First-principles data

Formula	Theory	Remark	Reaction energy E<sub>rxn</sub>, non-interacting separate adsorbates [eV]
the reaction HBr* → Br* + H* on Si-terminated tetragonal MoSi2(112)	rev-vdW-DF2	not checked against measurements	-1.78